Computed values

Zr4CuAu3AlGa3 [R3m, rhombohedral] was studied in PBEsol, where its bulk modulus equals 127 GPa. trimanganese silicide (Mn3Si) [R-3m, rhombohedral] was studied in PET-OMat-S (machine-learned potential), where its bulk modulus equals 106 GPa. NaAuC2 [P4/mmm, tetragonal] was studied in r²SCAN, where its bulk modulus equals 52 GPa. Within PBEsol, Nb2Fe3Al [P6_3/mmc, hexagonal] is found to have a bulk modulus of 210 GPa.